Computed values

Calculations on MoMnRhSi [F-43m] with r²SCAN yield a modulus of rigidity (G) of 102 GPa, a Young's modulus of 264 GPa, a Poisson ratio of 0.29, a crystallographic density Dx of 8.75 g/cc, a bulk modulus (K) of 214 GPa and an AU of 0.13.

With r2SCAN+rVV10, we obtain for CuCrTe4 [P2/m, monoclinic] a modulus of rigidity (G) of 24.0 GPa, a Young's modulus of 59.3 GPa, a Poisson ratio of 0.24, a crystallographic density Dx of 6.62 g/cc, a bulk modulus (K) of 35.5 GPa and an AU of 0.64.

Calculations on Ti3Ni4Al2 [P-3m1] with r²SCAN yield a modulus of rigidity (G) of 57.1 GPa, a Young's modulus of 154 GPa, a Poisson ratio of 0.35, a crystallographic density Dx of 6.16 g/cc, a bulk modulus (K) of 165 GPa and an AU of 2.8.

Calculations on RbScPuBr6 [P-31c, trigonal] with r2SCAN+rVV10 yield a modulus of rigidity (G) of 4.9 GPa, a Young's modulus of 13.1 GPa, a Poisson ratio of 0.34, a crystallographic density Dx of 4.27 g/cc, a bulk modulus (K) of 10.7 GPa and an AU of 4.0.